Simulation summary

formula & symmetry & case & theory & remark & arsenic-75 quadrupolar coupling constant C$_Q$ [MHz] & Voronoi spin population of the atom [electrons] \\
\hline
low quartz (SiO$_2$) & - & Ge–As defect pair (GeSi–AsSi), charge 0, spin 1/2, about C1 symmetry, nucleus: As with 4 O at 1.73 to 1.86 Å, part of the defect and with the most spin & PBEsol on HSE06 geometries & this charge is never the stable one & -80.9 & 0.341 \\
zinc-blende GaAs & - & H–vacancy defect pair (H$_{i}$–Va$_{Ga}$), charge 0, spin 1, about Cs symmetry, nucleus: As with 4 Ga at 2.45 to 2.47 Å, 4.04 Å from the atom with the most spin, mean of 2 alike & PBEsol on HSE06 geometries & the ground state is unsure; not a gapped ground state in this method & 6.38 & 0.040 \\
monoclinic ZrO$_2$ & P2$_1$/c & As-on-Zr substitution (AsZr), charge -2, spin 1/2, about C1 symmetry, nucleus: As with 2 O at 1.84 to 1.85 Å, part of the defect and with the most spin & PBEsol on HSE06 geometries & this charge is never the stable one & -196 & 0.514 \\
Si-I & - & N–As defect pair (N$_{i}$–As$_{Si}$), charge +1, spin 1/2, about C1 symmetry, nucleus: As with 4 Si at 2.40 to 2.42 Å, part of the defect, 4.57 Å from the atom with the most spin & PBEsol on HSE06 geometries & this charge is never the stable one & -15.9 & 0.009 \\